Hf₂Nb₂CrN₅ (I4/mmm)
functional: PBEsol
mean density of states in a window of roughly ±0.2 eV centred on EF: 0.441 states/eV per atom
degree of spin polarisation around EF: 13.87 %
largest on-site spin moment: 2.443 μ_B